Calculated properties

Task: estimate the rev-vdW-DF2//r²SCAN+rVV10 result for the reaction O-HfCl3* + tBuOH → O-HfCl2(OtBu)* + HCl (co-reactant's ligand exchange; following O-H* + HfCl4 → O-HfCl3* + HCl; the grafted Hf is bonded to one O and one OH of the surface) on α-cristobalite SiO2(101) with 4.9 single silanols per nm² (1.63 nm² cell) (remark: r2SCAN+rVV10 missed its lab check on barriers).
Answer: activation energy from the adsorbed state 0.75 eV, ΔE_TS with reactants at infinite separation as reference -0.30 eV, reverse barrier from the adsorbed products 0.06 eV and overall reaction barrier, maximum energy rise from any state to a subsequent state, including product desorption 1.09 eV

Task: estimate the r²SCAN result for the C-H pair (C_S–H_i) in 2H-WS2 (space group P63/mmc) (2H polytype, at the measured lattice, charge -1, C3v symmetry, atom: the defect's H, with 1 C as neighbours).
Answer: highest single-atom vibrational wavenumber with all other atoms frozen 2982 cm-1, ν̃_E (intermediate-stiffness axis, all other atoms fixed) 848 cm-1 and Einstein wavenumber along the softest principal axis (all other atoms fixed) 842 cm-1

Task: estimate the RPBE on rescaled rev-vdW-DF2 geometries result for outward boron transport at the MoSi2(112) surface (tetragonal phase, Si termination) (areal density 1.2 B atoms/nm², from the strongest binding site no more than 2.15 Å below the surface to the strongest one on it) (remark: not checked against measurements).
Answer: zero-point-exclusive overall barrier height 0.87 eV

Q: What does ωB97M-V//r²SCAN+rVV10 with a CCSD(T) cluster correction give for the etch step (*Si)2(*SiH)SiH + HBr(g) → (*Si)2SiHBr + *SiH2 (HBr breaking the Si-Si dimer bond) on Si(100)-(2×1), with one H on each dimer atom (1.18 nm² cell) (remark: r2SCAN+rVV10 missed its lab check on barriers)?
A: The activation energy from the adsorbed state is 1.40 eV, the saddle-point energy relative to the separated reactants is 1.24 eV, the backward reaction barrier is 2.24 eV and the overall barrier (largest rise from any state to a later one) is 1.40 eV.

Q: What does LAK on r²SCAN geometries give for an O atom (bonded to 2 Ga and 2 Zn; 3.24 Å from the defect) at interstitial H (charge -1; as a hydroxyl; nearest metals Zn at 2.5 Å, Zn at 2.5 Å, Zn at 2.6 Å, Zn at 2.8 Å and Zn at 3.0 Å) in In-Ga-Zn oxide (amorphous, 1:3:6 metal atomic ratio) (remark: such values missed their lab check; a learned potential made the glass; it may ionize in a larger cell; metals trap two of the electrons, and in HSE06 such forms are almost never as stable as charge +1)?
A: The ¹⁷O quadrupole coupling constant (C_Q) is 4.02 MHz.

Task: estimate the DD-PBE0 on HSE06 geometries result for the Sn-vacancy pair (Sn_In–V_In) in bixbyite In2O3 (space group Ia-3) (charge -1, spin 1/2, on the In site with 6 O at a mean 2.18 Å and the In site with 6 O at a mean 2.19 Å, about C1 symmetry, nucleus: In with 6 O at 2.11 to 2.24 Å, 2.23 Å from the atom with the most spin) (remark: this charge is never the stable one).
Answer: NQCC of ¹¹⁵In 156 MHz and net unpaired spin inside the atomic Voronoi polyhedron -0.006 electrons

Task: estimate the rev-vdW-DF2 result for the reaction C2H5* → CH3CH* + H* on Si-terminated C54-TiSi2(111) (remark: not checked against measurements).
Answer: reaction energy at infinite separation of the adsorbed species 0.36 eV

Q: What does r²SCAN ΔSCF on r²SCAN+rVV10 geometries give for a Co atom (bonded to 7 C, and to Si of the surface) of intact adsorbed CoCp(CO)2 on Si-terminated bare CoSi2(111) surface (outermost trilayer Si-Co-Si) (surface coverage 0.91 nm⁻²) (remark: its lab check passed, but had no case like this; partly dissociated, with a bond stretched by over 18%; its calibration, in a metal, may not carry over; less sure for a transition metal in a compound)?
A: The Co 2p3/2 binding energy (referenced to the Fermi level, calibrated to one measured line) is 779.62 eV.

Q: What does r²SCAN+rVV10//rev-vdW-DF2 give for CCHCHCHCHC(a) → CHCHCHC(a) + CHC(a) on the (110) face of CsCl-prototype RuSi terminated by both Ru and Si (remark: the same calculation in rev-vdW-DF2 missed its lab check)?
A: The activation energy (E_a) relative to the adsorbed reactant state is 1.46 eV.

Task: estimate the CCSD(T)//ωB97X-D3(BJ) result for the gas-phase dissociative ionization e⁻ + GaH(NMe3) → GaH + NMe3⁺ + 2 e⁻ (remark: not checked against measurements).
Answer: thermodynamic threshold energy at 0 K 8.44 eV

Q: What does HSE06 ΔSCF on r²SCAN geometries give for Sb incorporated on the Al sublattice (Sb_Al) in corundum (Al2O3) (charge -2, atom: Al with 6 O at 1.88 to 2.21 Å, 2.7 Å from the defect) (remark: such values missed their lab check, which had only other elements; less sure, as charge may have moved towards the hole)?
A: The Al 2p core-level shift relative to the perfect crystal is -0.86 eV.

Q: What does ωB97M-V with measured sublimation enthalpies give for the reaction Mo((CH3)3CN)2Cl2(g) + 9 H2O2(g) → Mo(s) + 2 CH3CN(g) + 4 CO(g) + 2 HCl(g) + 14 H2O(g) (remark: this method missed its lab check)?
A: The reaction enthalpy ΔH at T = 298 K is -23.82 eV.